| Formula | Symmetry | Case | Functional | Remark | Net spin moment of the cell [μB] | Largest spin moment on one atom [μB] |
|---|---|---|---|---|---|---|
| Au2BrI | Cmme | Co substituting for Au (6-fold site), 1 in 16 | r2SCAN+D3(BJ) | - | 2 | 1.967 |
| K3B6O10Cl | R3m | neutral Vac_B (3-fold site), 60-atom cell | mTASK | - | 1 | 0.766 |
| Ni6V6O19Cl2 | P1 | far pair | PBEsol | - | 10 | 1.455 |
| K3NaZn2Sn2 | Pm | neutral Vac_K (site 3 of 3), 32-atom cell | PBEsol | doubtful: the moment doesn't fit the electron count, so bands are partly filled on this k-mesh | 0.581 | 0.050 |
| RuCo2Ni | P4/mmm | neutral Vac_Ru, 32-atom cell | HSE06 | - | 54.15 | 2.252 |
| SrFe2OS2 | Pmmn | Ga_Fe, 12.5% Ga | HSE06 | not the ground state | 27 | 3.404 |
| Na2BeGeSe4 | I-4 | neutral Se_Na (site 2 of 2), 32-atom cell | LDA | doubtful: the moment doesn't fit the electron count, so bands are partly filled on this k-mesh | 0.686 | 0.209 |
| LiBaP | P6_3/mmc | neutral F_i, 24-atom cell | DD-RSH-CAM | doubtful | 0.250 | 0.095 |